Calculated properties

| Formula | Symmetry | Case | expt. | Functional | Remark | Result |
|---|---|---|---|---|---|---|
| InGaAlP$_{3}$ (11$\bar{2}$0) surface | No. 156 | 7.9 Å slab | - | HSE06@PBE | - | ionization energy 5.9 eV |
| HfOS (001) surface | No. 198 | 8.4 Å slab | - | LDA | - | ionization energy 5.2 eV |
| NaCl-type SnAs (001) surface | - | 11.4 Å slab | - | WC | - | work function 4.6 eV |
| TaTiC$_{2}$ (110) surface | No. 123 | 11.0 Å slab | - | r2SCAN | doubtful: it includes the strain energy of another functional's geometry | surface energy 1.7 J/m2 |
| VTaC$_{2}$ (10$\bar{1}$0) surface | No. 166 | 3.5 Å slab | - | LDA | - | calculated band gap 0.0 eV |
| Pd12In3Pb | Im-3m | - | - | MACE-MPA-0 (machine-learned potential) | - | shear modulus (Hill average) 43.77 GPa; Young's modulus (Hill average) 117.4 GPa; highest zone-centre vibration of the computed cell 169.4 cm⁻¹; energy of mixing from Pd3In and Pd3Pb in the Pm-3m structure -3.029 meV/atom; Poisson's ratio (Hill average) 0.341; longitudinal speed of sound in a polycrystal 4.036 km/s |
| Cd$_{2}$ZnO$_{3}$ | No. 12 | - | - | PBEsol | - | formation energy -1.1 eV/atom |
| LiMg$_{2}$Pt (110) surface | No. 225 | 9.0 Å slab | - | WC | - | calculated band gap 0.0 eV |
| scheelite-type SrMoO4 | I41/a | (001) surface, 12.2 Å film | - | PBE | - | mean distance to the nearest neighbour 1.916 Å; distance between the film's outermost nuclei 11.02 Å; shortest distance between two atoms 1.764 Å |
| KAgSb$_{2}$S$_{4}$ (100) surface | No. 5 | 10.2 Å slab | - | PBE+D4 | doubtful: it includes the strain energy of another functional's geometry | surface energy 0.3 J/m2 |
| Cu2Sb-type MnAlGe | No. 129 | - | ordered moment = 1.7 μB (Cu2Sb type, for Mn, M(I) site) | PBEsol | - | density of states within about 0.4 eV of the Fermi level 0.501 states/eV per atom; spin polarisation near the Fermi level -37.50 %; largest spin moment on one atom 1.743 μB |
| WN | No. 186 | carbon substituting for nitrogen, substituted fraction x = 1/18 | - | PBEsol | - | density of states within about 0.4 eV of the Fermi level 0.644 states/eV per atom |